DFT results

Within binary-encounter-Bethe (BEB) theory on Hartree-Fock orbitals with an ωB97M-V threshold, gaseous GaCl2(OSiH3) (name: dichloro(siloxo)gallium) (remark: not checked against measurements) is found to have an electron-impact ionization rate coefficient (Maxwellian electrons, kT = 2 eV) of 1.9e-16 m³/s, an electron-impact ionization rate coefficient (Maxwellian electrons, kT = 3 eV) of 2e-15 m³/s, an electron-impact ionization rate coefficient (Maxwellian electrons, kT = 5 eV) of 1.5e-14 m³/s and an electron-impact ionization rate coefficient (Maxwellian electrons, kT = 10 eV) of 8.9e-14 m³/s. Within GGA-PBEsol, rutile TiO2 with 1 Al for Ti and 1 Ta for Ti in 8 formula units (lowest arrangement found, (001) film at 0% biaxial strain, space group Cm, the ideal rutile cell's axes a ≤ b) (remark: not checked against measurements) is found to have a lattice constant a of 4.592 Å, a lattice constant b of 4.592 Å, a lattice constant c of 2.949 Å, a volume per formula unit of 31.10 Å³ and a largest deviation of a cell angle from 90° of 0.2 degrees. Within r²SCAN, an In atom (bonded to 5 O; to 6 O without the defect; 2.49 Å from the defect) at an O vacancy (charge 0; the missing O was bonded to 2 In, 1 Ga and 1 Zn; nearest metals Ga at 1.7 Å, Zn at 1.7 Å, In at 2.5 Å, In at 3.0 Å and Ga at 3.5 Å) in amorphous indium gallium zinc oxide with an atomic ratio of In:Ga:Zn = 5:1:3 (remark: not checked against measurements; a learned potential made the glass; with the core hole its sign may differ) is found to have an initial-state In 1s binding-energy shift (relative to its element's mean in the defect-free film) of 0.11 eV and an initial-state In 1s binding-energy shift (relative to the same atom without the defect) of -0.04 eV. A fluorine–vacancy defect pair (F_O–V_O) in monoclinic hafnium(IV) oxide (P21/c, no. 14) (ground-state configuration in each charge state) was studied in HSE (remark: the pair may not be bound; not checked against measurements), where its relaxation volume (charge +3, Fermi level at the valence band top) equals 1.6 Å³, its relaxation volume (charge +3, Fermi level at the conduction band bottom) equals 1.8 Å³, its slope of the formation energy with tensile biaxial strain in the (001) plane (charge +3, Fermi level at the valence band top) equals 36 meV/% and its slope of the formation energy with tensile strain under uniaxial stress along [100] (charge +3, Fermi level at the valence band top) equals 80 meV/%. Within r²SCAN, an O atom (bonded to 1 In and 2 Ga at 1.87 to 2.14 Å) in amorphous In-Ga oxide (In:Ga = 1:2) (defect-free, quenched sample 2) (remark: such values missed their lab check; a learned potential made the glass) is found to have a quadrupole coupling C_Q of ¹⁷O of 5.37 MHz and a field-gradient asymmetry η of 0.21. the homogeneous gas reaction in which SiH3N(CH3)2 and BH3 swap ligands to yield SiH4 and BH2N(CH3)2 was studied in ωB97X-D3(BJ), where its Si-H distance (new bond in the first product) equals 1.48 Å, its Si-H Mayer bond order (new bond in the first product) equals 0.96, its Hirshfeld charge on the Si in the first product equals 0.29 e, its B-N distance (new bond in the second product) equals 1.39 Å, its B-N Mayer bond order (new bond in the second product) equals 1.45 and its Hirshfeld charge on the B in the second product equals 0.10 e. Within r²SCAN+rVV10//rev-vdW-DF2, c-CH2CH2CH2CHCHCH adsorbed on TiSi(210) with Si termination (cell axes b < c < a) (remark: the same calculation in rev-vdW-DF2 missed its lab check) is found to have a formation energy (against CH4(g) and H2(g)) of 5.57 eV. Within r²SCAN ΔSCF on r²SCAN+rVV10 geometries, a Cl atom (bonded to 3 Ru of the surface) of reacted ClF3 (split into Cl (on Ru) and 3 × F (on Ru)) on Ru(0001)-(2×2) with 0.25 ML of O in hcp sites (adsorbed at a surface density of 0.99 × 10¹⁴ per cm²) (remark: not checked against measurements; other products may be lower) is found to have a core-level Cl 2p3/2 binding-energy shift (relative to Cl bonded to 3 F in gaseous ClF3, after adding the adsorbate-free surface's work function) of -9.09 eV, an initial-state part of the Cl 2p3/2 shift (relative to Cl bonded to 3 F in gaseous ClF3, after adding the adsorbate-free surface's work function) of -4.91 eV and a final-state (screening) part of the Cl 2p3/2 shift (relative to Cl bonded to 3 F in gaseous ClF3, after adding the adsorbate-free surface's work function) of -4.18 eV. An O atom (bonded to 1 In and 3 Zn; 2.82 Å from the defect) at an O vacancy holding one H (charge -1; as H on metal; the missing O was bonded to 1 In and 3 Zn; nearest metals Ga at 1.5 Å, In at 1.8 Å, Zn at 2.5 Å, Zn at 2.6 Å and Zn at 3.3 Å) in amorphous indium gallium zinc oxide with an atomic ratio of In:Ga:Zn = 1:1:4 was studied in LAK on r²SCAN geometries (remark: such values missed their lab check; a learned potential made the glass; metals trap two of the electrons, and in HSE06 such forms are almost never as stable as charge +1), where its quadrupole coupling C_Q of ¹⁷O equals -1.82 MHz. the aqueous cleavage of the Ti-O bond of Ti(OH)2F-OTi(OH)3 (a cluster model of TiO2) by acid hydrolysis with H3O⁺ (3 further explicit waters, etchant at 1 mol/L, hydrolysis) was studied in LC-ωPBE-D3(BJ)/SMD//B3LYP-D4 (remark: this method missed its lab check; the metal has fewer neighbors than in many solids, so may react far more easily than its film; the metal may hold too few waters; ωB97M-V's barriers on metals are below measured ones; forms with a further bridge, which can be much lower, were left out), where its Gibbs energy barrier at 25 °C (largest rise from the reactants or any minimum reached first) equals 35.4 kJ/mol and its log10 of the Eyring rate per bond in s⁻¹ (25 °C, 1 mol/L of etchant) equals 6.6. Within r²SCAN + Boltzmann transport with a constant mean free path, B2 TiRu (Pm-3m, no. 221) (r2SCAN-optimized geometry) (remark: this method missed its lab check; the bands' parts of the mean Hall coefficient nearly cancel, so unequal scattering could change even its sign) is found to have an apparent carrier density from the size of the mean Hall coefficient at 295 K of 2.82 ×10²² cm⁻³ and a Hall mobility at 295 K per nm of mean free path of 1.34 cm²/(V s). Within B3LYP-D4/C-PCM, the intermediate in the aqueous cleavage of the Si-Ge bond of SiH2(GeH3)-GeH3 (a cluster model of SiGe) by water (helped by NH3) (3 further explicit waters, etchant at 1 mol/L, direct path with no adduct; at this point: with the bond broken and a new group on the center) is found to have a Si-Ge distance (bond to the leaving group) of 4.166 Å, a Si-O distance (new bond) of 1.668 Å and an angle between the new bond and the bond to the leaving group of 48 degrees.